Computed values

Crystal	Symmetry	Case	Theory	Remark	Highest phonon wavenumber at q = 0 (without LO–TO splitting) [cm-1]
Nb2ZrTiN4	P3m1	-	DFT-PBEsol	without LO-TO splitting	671
LuIrCoIn	F-43m	-	DFT-PBEsol	without LO-TO splitting	178
B2 AlNi	No. 221	+1% [110] uniaxial strain	PET-MAD-S 1.6 (machine-learned potential)	without LO-TO splitting	306
chalcopyrite SnZnAs2	-	+1% (001) biaxial strain	optPBE-vdW	without LO-TO splitting	216
Zn4CdS4Te	No. 160	-	DFT-r2SCAN	without LO-TO splitting	336
MgBaAsF	No. 129	-	DFT-r2SCAN	without LO-TO splitting	321
HgAt2	No. 137	-	HSE06+D3	without LO-TO splitting	120
stannite CdCu2SiTe4	No. 121	(110) plane strained biaxially by +3%, remaining dimensions unchanged	DFT-r2SCAN	without LO-TO splitting	326
molybdenum tantalum aluminum carbide (MoTaAlC)	No. 186	-	PET-OMat-S (machine-learned potential)	without LO-TO splitting	633
Rh4GaAlSn2 intermetallic	No. 47	-	HSE12s	without LO-TO splitting	286
InGe2Sb	No. 122	-	DFT-r2SCAN	without LO-TO splitting	228
silver zirconium indium carbide (AgZr4InC2)	No. 187	-	DFT-HSE06	without LO-TO splitting	578
Zr8Sn3Ge	P422	-	PET-OMat-S (machine-learned potential)	without LO-TO splitting	248
Mn2FeAl intermetallic	No. 123	fixed Mn2FeGa cell	HISS	doubtful: it relaxed to a cell whose proportions differ from the given one's by over 8%; without LO-TO splitting	305
CsScTe2	R3m	-	DFT-PBEsol	without LO-TO splitting	234
Ta4Mo intermetallic	No. 166	-	DFT-r2SCAN	without LO-TO splitting	210
Ga2PBi	I-42d	-	DFT-r2SCAN	without LO-TO splitting	345
lead tin selenide (PbSn5Se6)	No. 12	-	DFT-PBEsol	without LO-TO splitting	143
ordered Zr0.5Ti0.5Zn2	No. 47	-	SevenNet-l3i5 (machine-learned potential)	without LO-TO splitting	236
ordered Hg0.5Zn0.5Te	No. 122	under 4.5 GPa	HISS	without LO-TO splitting	213
PdAl2 intermetallic	No. 225	under +6.75% shear between [110] and [001]	DFT-PBEsol	without LO-TO splitting	288
OsPdBi intermetallic	No. 216	-	optB88-vdW	without LO-TO splitting	163
LiCaRuGa3	R3m	-	DFT-r2SCAN	without LO-TO splitting	347
silver mercury lead telluride (Ag2HgPbTe4)	No. 121	-	SevenNet-l3i5 (machine-learned potential)	without LO-TO splitting	130